- Nb<sub>2</sub>N [P-31m], interstitial F atom (F<sub>i</sub>), another low-energy site, F with 6 Nb and 8 N neighbors, 2.18 Å from the nearest ideal Nb lattice position: r2SCAN d<sub>min</sub>(F-Nb) 2.37 Å, d<sub>min</sub>(F-N) 2.56 Å